Crystal & Space group & System & Functional & Remark & Result \\
\hline
tetragonal AgZrHf & #107 & (110)-oriented surface, film thickness 11.3 Å & HISS & - & workfunction 3.8 eV \\
tetragonal ZnAgSc$_4$ & #123 & - & GGA-PBEsol & - & elastic constant C$_{33}$ 93.24 GPa; elastic constant C$_{44}$ 50.17 GPa; isotropic Poisson ratio (VRH) 0.300; polycrystalline longitudinal sound velocity 4.905 km s⁻¹; transverse sound velocity v$_t$ of the polycrystalline aggregate 2.622 km s⁻¹; Θ$_D$ (elastic) 318.1 K \\
tetragonal VNb$_2$O$_6$ & #136 & titanium incorporated on the vanadium sublattice ($\mathrm{Ti_{V}}$), site fraction 1/4 & r²SCAN & not the ground state & near-Fermi-level density of states (DOS, window half-width ≈ 0.4 eV) 0.321 states/eV per atom; spin polarization around the Fermi energy 50.06 %; total spin magnetic moment of the cell 10.98 Bohr magnetons; maximum local spin moment 2.040 Bohr magnetons \\
orthorhombic NiFe$_3$Ti$_4$ & #47 & tantalum incorporated on the titanium sublattice ($\mathrm{Ta_{Ti}}$) (next to 8 Fe), site fraction 1/16 & r²SCAN & - & substitutional energy 0.5 eV \\
rhombohedral CaGe$_2$As$_2$ & #166 & 2D sheet, 3-layer & rVV10 & doubtful: the gap is so narrow that the bands may be crossed or inverted & computed electronic band gap 0.0 eV \\
MgYAu2 & P4/mmm & - & DFT-LDA & doubtful & near-Fermi-level density of states (DOS, window half-width ≈ 0.2 eV) 0.526 states/eV per atom; Fermi velocity averaged over the Fermi surface 6.191 10⁵ m/s \\
orthorhombic Sn$_2$AuCu$_2$Ag & #63 & (010)-oriented surface, film thickness 12.6 Å & HSE & - & computed electronic band gap 0.0 eV \\
Mo2S2SeTe & P-6m2 & Br substituting for Se, 1 in 6 & HSE06+D3(BJ) & - & computed widest band gap in the vicinity of the Fermi level 0.644 eV; computed occupied-unoccupied gap 0.000 eV \\
trigonal Ga$_3$As$_2$Sb & #157 & (10-10)-oriented surface, film thickness 18.5 Å & DFT-LDA & - & computed smallest direct gap 0.332 eV \\
Nb3W3Mo2 & R-3m & - & r²SCAN & - & lattice parameter a 4.540 Å; cell parameter along the c axis 22.23 Å \\
tetragonal Co$_2$MgB$_2$ & #139 & - & SevenNet-l3i5 (machine-learned potential) & - & lowest zone-centre optic mode frequency (negative when imaginary) 145.6 cm^-1 \\
hexagonal Hf$_3$O & #182 & fluorine incorporated on the oxygen sublattice ($\mathrm{F_{O}}$), site fraction 1/6 & DFT-LDA & - & near-Fermi-level density of states (DOS, window half-width ≈ 0.4 eV) 0.565 states/eV per atom \\
tetragonal Bi$_2$Ag$_2$O$_2$SSe & #99 & phosphorus incorporated on the selenium sublattice ($\mathrm{P_{Se}}$), site fraction 1/4 & r2SCAN+rVV10 & doubtful: it includes the strain energy of another functional's geometry & substitutional energy 1.9 eV \\
Ta8Co3NiAl12 & R-3m & - & r²SCAN & - & cell volume per atom 15 Å^3/atom \\
Sc3In2Te6 & C2/m & (110) surface, 5.9 Å film & r²SCAN & - & workfunction 4.8 eV \\
orthorhombic AlCr$_5$ & #65 & (010)-oriented surface, film thickness 12.1 Å & r²SCAN & doubtful & near-Fermi-level density of states (DOS, window half-width ≈ 0.2 eV) 0.534 states/eV per atom; spin polarization around the Fermi energy 13.58 %; maximum local spin moment 3.505 Bohr magnetons \\
Ni4Au2Si7 & C2/m & (001) surface, 22.4 Å film & r²SCAN & - & average nearest-neighbor distance 2.316 Å; slab thickness between the outermost nuclei 21.01 Å; shortest interatomic distance 2.230 Å \\
hexagonal SnAl$_5$Sr$_5$ & #187 & mercury incorporated on the aluminum sublattice ($\mathrm{Hg_{Al}}$) (3-fold site), site fraction 1/20 & GGA-PBEsol & doubtful & substitutional energy -0.5 eV \\
monoclinic Sn$_3$Sr$_2$O$_8$ & #12 & - & r²SCAN & - & electron band mass 0.36 m0 \\
trigonal AlCaSiH & #156 & (11-20)-oriented surface, film thickness 8.2 Å & r²SCAN & - & CBM depth below vacuum 3.5 eV \\
FeSb4 & C2221 & neutral N interstitial, 30-atom cell, Fe-rich & GGA-PBEsol & - & energy of formation 1.8 eV \\
UO$_2$F$_2$ & - & hydrogen incorporated on the fluorine sublattice ($\mathrm{H_{F}}$) in a sheet, site fraction 1/14 & GGA-PBEsol & - & lattice parameter a 4.176 Å; vertical distance between the top and bottom atoms 3.511 Å; average distance from the impurity site to the 6 nearest atoms 2.358 Å; per-atom area change ΔA/A$_0$ -0.713 % \\
tetragonal BiSc$_8$Sb$_5$ & #82 & lead incorporated on the antimony sublattice ($\mathrm{Pb_{Sb}}$) (site 1 of 2), site fraction 1/10 & r²SCAN & - & substitutional energy 1.0 eV \\
monoclinic In$_8$HgZnSb$_8$Se$_2$ & #8 & - & PET-OMat-S+D3(BJ) (machine-learned potential) & - & highest Gamma-point phonon wavenumber of the calculated cell 201.1 cm^-1 \\
Ba2YZrO6 & C2/m & S substituting for O (5-fold site), 1 in 18 & AM05 & doubtful: it includes the strain energy of another functional's geometry & substitutional energy 2.8 eV \\
tetragonal ZrHf$_4$C$_2$N$_3$ & #107 & (110)-oriented surface, film thickness 4.6 Å & HSE & - & near-Fermi-level density of states (DOS, window half-width ≈ 0.2 eV) 0.321 states/eV per atom \\
monoclinic SnCdAg$_2$Se$_4$ & #6 & aluminum incorporated on the cadmium sublattice ($\mathrm{Al_{Cd}}$), site fraction 1/4 & PET-OMAD-S (machine-learned potential) & - & substitutional energy -1.2 eV \\
hexagonal Al$_3$CrLa$_2$ & #194 & - & MACE-MPA-0 (machine-learned potential) & - & enthalpy of formation -0.3 eV/atom \\
rhombohedral TaSe$_2$ & #166 & - & SCAN+rVV10 & - & near-Fermi-level density of states (DOS, window half-width ≈ 0.4 eV) 0.463 states/eV per atom \\
Mg15ReC24 & Cm & - & r2SCAN+D3(BJ) & - & maximum local spin moment 0.368 Bohr magnetons \\
tetragonal Pd$_4$RhY$_5$ & #123 & (110)-oriented surface, film thickness 4.9 Å & r²SCAN & doubtful & near-Fermi-level density of states (DOS, window half-width ≈ 0.2 eV) 0.692 states/eV per atom \\
tetragonal SnTaTi$_2$ & #123 & - & HSE & - & near-Fermi-level density of states (DOS, window half-width ≈ 0.2 eV) 0.434 states/eV per atom; Fermi velocity averaged over the Fermi surface 5.376 10⁵ m/s \\